formula	system	theory	remark	result
In6TeSe3S2	2D form	GGA-PBEsol	-	average two-dimensional elastic modulus E_2D 50.08 N/m
ordered W0.5Mo0.5O3	2D form, +2% uniaxial strain in its plane, at right angles to a shortest lattice vector	HSE06@PBE	doubtful	VBM depth below vacuum 10.03 eV